Simulation summary

optB86b-vdW predicts that a two-dimensional crystal of GeS3Sn [P21/c, no. 14] (1 monolayer) has an IP of 5.79 eV.

DFT (PBEsol) predicts that the (11-20) surface of CsScMnBr6 [P312] (13.6 Å film) has an IP of 5.83 eV.

SOGGA gives BiCuS2(11-20) surface [R-3m, no. 166] (10.4 Å thick film) an IP of 4.78 eV.

r²SCAN+D3(BJ)-ATM gives Ca2S4Si(001) surface [Fddd, no. 70] (11.2 Å thick film) an IP of 6.30 eV.

DFT (PBEsol) gives As2Ga5P3(100) surface [C2, no. 5] (17.5 Å thick film) an IP of 4.90 eV.

DFT (PBEsol) gives Bi2O3(010) surface [Pbcn, no. 60] (10.4 Å thick film) an IP of 4.86 eV.

DFT-LDA predicts that MoO4Zn(001) surface [P2/c, no. 13] (7.3 Å thick film) has an IP of 7.78 eV.

DFT (r2SCAN) gives AtFr(110) surface [Pm-3m, no. 221] (13.2 Å thick film) an IP of 4.93 eV.

mBEEF gives AlAs2Ga2N(010) surface [Cm, no. 8] (5.6 Å thick film) an IP of 5.56 eV.

DFT (PBEsol) predicts that the (001) surface of SrH4N2 [I41/amd] (8.2 Å film) has an IP of 3.86 eV.

r²SCAN+D3(BJ)-ATM gives Ag2GeIn2O6(010) surface [C2/m, no. 12] (9.5 Å thick film) an IP of 4.64 eV.

DFT (PBEsol) predicts that PbS2Sn(010) surface [C2/m, no. 12] (12.3 Å thick film) (remark: doubtful: the cells may differ in a second way, such as a distortion that only some of them made, so their differences needn't come from the stated change) has an IP of 4.35 eV.

BEEF-vdW predicts that GeO2(010) surface [Pna21, no. 33] (14.3 Å thick film) has an IP of 8.22 eV.

DFT (r2SCAN) predicts that the (11-20) surface of YScCSe [P63mc] (3.6 Å film) has an IP of 4.00 eV.

HISS+SOC gives CaNRhSi(100) surface [P4/nmm, no. 129] (3.9 Å thick film) an IP of 3.61 eV.

vdW-DF-cx gives HfSe4Ti(110) surface [Imma, no. 74] (10.3 Å thick film) an IP of 5.51 eV.

mTASK predicts that the (100) surface of Ca2GeP2 [Cmc21] (3.8 Å film) has an IP of 2.28 eV.

HSE06+D3 predicts that a sheet of ZrTeSe4 [C2/m] (2 layers) has an IP of 5.84 eV.

HISS gives As2K(010) surface [C2/m, no. 12] (10.9 Å thick film) an IP of 3.83 eV.

DFT (PBEsol) gives AgSSb(100) surface [Pnma, no. 62] (6.2 Å thick film) an IP of 4.79 eV.

hybrid DFT (HSE06) gives F4Zr(001) surface [P21/c, no. 14] (3.8 Å thick film) an IP of 11.94 eV.

DFT (PBEsol) gives S2Y(010) surface [C2/m, no. 12] (4.3 Å thick film) an IP of 5.46 eV.

DFT (PBEsol) predicts that the (001) surface of CsRb4Br5 [Immm] (12.2 Å film) has an IP of 5.39 eV.

optB88-vdW predicts that BaN3W(010) surface [C2/m, no. 12] (7.7 Å thick film) has an IP of 3.11 eV.